DFT results

Ag2 Cu1 P1 S4 (space group I-4) was studied in DFT-r2SCAN (remark: signs depend on the cell's orientation), where its Pockels coefficient (r63) equals -2.15 pm/V, its Pockels coefficient (r13) equals -1.79 pm/V, its Pockels coefficient (r41) equals -1.42 pm/V and its Pockels coefficient (r51) equals -1.19 pm/V. Within r2SCAN and r2SCAN+rVV10, Ba2 In1 Se5 Y1 (space group Cmc2_1) (remark: signs depend on the cell's orientation) is found to have a Pockels coefficient (r51) of 2.51 pm/V, a Pockels coefficient (r13) of 2.46 pm/V, a Pockels coefficient (r23) of -1.21 pm/V, a Pockels coefficient (r42) of -1.09 pm/V and a Pockels coefficient (r33) of -0.27 pm/V. YScO2(O2) (space group Cm) was studied in DFT-r2SCAN (remark: signs depend on the cell's orientation), where its Pockels coefficient (r21) equals -2.57 pm/V, its Pockels coefficient (r62) equals -2.13 pm/V, its Pockels coefficient (r11) equals 1.93 pm/V, its Pockels coefficient (r42) equals -1.55 pm/V, its Pockels coefficient (r53) equals -1.13 pm/V and its Pockels coefficient (r33) equals 0.91 pm/V. Within DFT-r2SCAN, Ba4Ti11O26 (space group P1) (remark: signs depend on the cell's orientation) is found to have a Pockels coefficient (r61) of -6.57 pm/V, a Pockels coefficient (r23) of -5.77 pm/V, a Pockels coefficient (r33) of -4.43 pm/V, a Pockels coefficient (r13) of -3.92 pm/V, a Pockels coefficient (r11) of 3.79 pm/V and a Pockels coefficient (r21) of 3.66 pm/V. Within DFT-r2SCAN, F3 O4 P1 Sn3 (space group R3) (remark: signs depend on the cell's orientation) is found to have a Pockels coefficient (r51) of -3.64 pm/V, a Pockels coefficient (r11) of 3.09 pm/V, a Pockels coefficient (r33) of -3.05 pm/V, a Pockels coefficient (r41) of -2.66 pm/V, a Pockels coefficient (r13) of 1.40 pm/V and a Pockels coefficient (r22) of -1.28 pm/V. Ba3 O26 Si4 Ta6 (space group P-62m) was studied in DFT-r2SCAN (remark: signs depend on the cell's orientation), where its Pockels coefficient (r11) equals -0.61 pm/V. BaW2TeO9 (space group P21) was studied in DFT-r2SCAN (remark: signs depend on the cell's orientation), where its Pockels coefficient (r12) equals 3.63 pm/V, its Pockels coefficient (r32) equals 3.47 pm/V, its Pockels coefficient (r22) equals 2.57 pm/V, its Pockels coefficient (r52) equals -2.28 pm/V, its Pockels coefficient (r41) equals -1.47 pm/V and its Pockels coefficient (r43) equals 1.20 pm/V. MgBeTe2 (space group I-42d) was studied in r2SCAN and r2SCAN+rVV10 (remark: signs depend on the cell's orientation), where its Pockels coefficient (r63) equals -0.65 pm/V and its Pockels coefficient (r41) equals -0.49 pm/V.